Calculated properties

We ran r2SCAN meta-GGA on Cl substituting for Si at the metastable form of the coincidence interface of Si-terminated NiSi2(111) with O-terminated α-quartz SiO2(0001) (most stable site, one solute atom per 0.88 nm², matched at 7:4 surface cells, rotated by 19.1°, SiO2 strained by 2.4% and 2.4%) (remark: an idealized interface, with no sites tried inside the SiO2; the partner has distorted; the clean interface may be only metastable) and found that its distance from the Cl solute to the nearest Si atom is 2.17 Å, its distance from the Cl solute to the nearest O atom is 2.83 Å, its distance from the Cl solute to the nearest Ni atom is 2.90 Å, its atoms-in-molecules (AIM) charge of the Cl solute atom is -0.77 e and its volume of the Voronoi polyhedron around the Cl solute is 25.3 Å^3.
We ran r2SCAN meta-GGA on Cl substituting for Si at the (111)[1-10] Σ3 symmetric tilt grain boundary in fluorite-type NiSi2 (most stable site, solute coverage of 1 atom per 0.88 nm²) and found that its distance from the Cl solute to the nearest Si atom is 2.16 Å, its distance from the Cl solute to the nearest Ni atom is 2.57 Å, its atoms-in-molecules (AIM) charge of the Cl solute atom is -0.73 e and its volume of the Voronoi polyhedron around the Cl solute is 21.5 Å^3.
When substitutional Cl on W sites at the WSi2(110)/TaN(0001) interface (tetragonal WSi2, Ta-terminated WC-type TaN) (minimum-energy site, areal solute density 1/0.71 nm⁻², commensurate 4:9 surface cells, θ = 0.2°, ε(TaN) = 3.1%, 2.3%) is calculated with r2SCAN meta-GGA (remark: an idealized interface, with no sites tried inside the TaN), the distance from the Cl solute to the nearest Si atom is 2.39 Å, the distance from the Cl solute to the nearest Ta atom is 2.43 Å, the distance from the Cl solute to the nearest W atom is 3.21 Å, the atoms-in-molecules (AIM) charge of the Cl solute atom is -0.90 e, the atomic magnetic moment of the Cl solute, Hirshfeld partitioning is 0.00 Bohr magnetons and the volume of the Voronoi polyhedron around the Cl solute is 15.8 Å^3.